{"compound": "alpha-quartz GeO2", "space_group": "P3121", "system": "Mg on Ge's site, charge -1, spin 1/2, about C2 symmetry, nucleus: O with 2 Ge at 1.74 to 1.75 Å, 2.93 Å from the atom with the most spin, mean of 2 alike", "method": "DD-PBE0 on HSE06 geometries", "isotropic ¹⁷O HFCC [MHz]": 0.84, "axial component of the ¹⁷O hyperfine tensor, (A∥ − A_iso)/2 [MHz]": -3.10, "¹⁷O CQ [MHz]": -7.78, "atomic spin population (Voronoi partitioning) [electrons]": 0.015}
{"compound": "monoclinic HfO2", "space_group": "P21/c", "system": "Ti on Hf's site next to interstitial Li, charge 0, spin 1/2, about C1 symmetry, nucleus: O with 1 Li at 2.07 Å, 3 Hf at 2.17 to 2.25 Å and 1 Ti at 2.24 Å, 2.24 Å from the atom with the most spin", "method": "PBEsol on HSE06 geometries", "isotropic ¹⁷O HFCC [MHz]": 2.48, "axial component of the ¹⁷O hyperfine tensor, (A∥ − A_iso)/2 [MHz]": -2.04, "¹⁷O CQ [MHz]": 0.84, "atomic spin population (Voronoi partitioning) [electrons]": 0.013}
{"compound": "β-Ga₂O₃", "space_group": "C2/m, no. 12", "system": "Li on the Ga site, charge -1, spin 1/2, on the Ga site with 4 O at a mean 1.84 Å, about Cs symmetry, nucleus: O with 2 Ga at 2.01 Å and 1 Li at 2.03 Å, with the most spin", "method": "r2SCAN on HSE06 geometries", "remark": "in a test radical the isotropic part was over 25% off the all-electron value", "isotropic ¹⁷O HFCC [MHz]": -96.0, "axial component of the ¹⁷O hyperfine tensor, (A∥ − A_iso)/2 [MHz]": -122}
{"compound": "quartz (SiO₂)", "space_group": "P3₂21, no. 154", "system": "K interstitial defect, charge 0, spin 1/2, about C1 symmetry, nucleus: O with 2 Si at 1.60 to 1.75 Å and 1 K at 2.76 Å, 1.75 Å from the atom with the most spin", "method": "r2SCAN on HSE06 geometries", "remark": "this charge is never the stable one; in a test radical the isotropic part was over 25% off the all-electron value", "isotropic ¹⁷O HFCC [MHz]": -121, "axial component of the ¹⁷O hyperfine tensor, (A∥ − A_iso)/2 [MHz]": -19.1}
{"compound": "HfZrO4", "space_group": "Pc", "system": "Ga on Hf's site next to a vacancy of O, polar orthorhombic phase, Hf and Zr in alternate (001) planes, charge 0, spin 1/2, on the O site with 2 Hf and 1 Zr at a mean 2.11 Å, about C1 symmetry, nucleus: O with 1 Ga at 1.99 Å and 2 Zr at 2.01 to 2.13 Å, 1.99 Å from the atom with the most spin", "method": "r2SCAN on HSE06 geometries", "remark": "this charge is never the stable one; in a test radical the isotropic part was over 25% off the all-electron value", "isotropic ¹⁷O HFCC [MHz]": -30.0, "axial component of the ¹⁷O hyperfine tensor, (A∥ − A_iso)/2 [MHz]": -6.34}
{"compound": "sapphire (Al₂O₃)", "system": "Pt on the Al site, charge 0, spin 1/2, about C1 symmetry, nucleus: O with 4 Al at 1.82 to 2.01 Å, 4.26 Å from the atom with the most spin", "method": "hybrid DFT (HSE06)", "isotropic ¹⁷O HFCC [MHz]": -5.56, "axial component of the ¹⁷O hyperfine tensor, (A∥ − A_iso)/2 [MHz]": -1.16, "atomic spin population (Voronoi partitioning) [electrons]": 0.006, "atomic s spin population ρs (PAW sphere) [electrons]": 0.001, "p-projected spin magnetization within the atom's PAW sphere [electrons]": 0.005}
{"compound": "ZnO", "system": "Sn–Mg complex (Sn_{Zn}–Mg_{Zn}), charge +1, spin 1/2, about Cs symmetry, nucleus: O with 1 Mg at 1.96 Å and 3 Zn at 1.97 to 2.02 Å, 3.18 Å from the atom with the most spin", "method": "hybrid DFT (HSE06)", "remark": "probably depends on the cell's size", "isotropic ¹⁷O HFCC [MHz]": -24.2, "axial component of the ¹⁷O hyperfine tensor, (A∥ − A_iso)/2 [MHz]": -1.22, "¹⁷O CQ [MHz]": 1.95, "η_EFG": 0.24, "atomic spin population (Voronoi partitioning) [electrons]": 0.013, "atomic s spin population ρs (PAW sphere) [electrons]": 0.003}
{"compound": "c-In₂O₃", "system": "C on the O site, charge +3, spin 1/2, about C1 symmetry, nucleus: O with 4 In at 2.16 to 2.24 Å, 3.35 Å from the atom with the most spin", "method": "DD-PBE0 on HSE06 geometries", "remark": "this charge is never the stable one", "isotropic ¹⁷O HFCC [MHz]": -52.8, "axial component of the ¹⁷O hyperfine tensor, (A∥ − A_iso)/2 [MHz]": -8.11, "¹⁷O CQ [MHz]": 1.58, "atomic spin population (Voronoi partitioning) [electrons]": 0.061}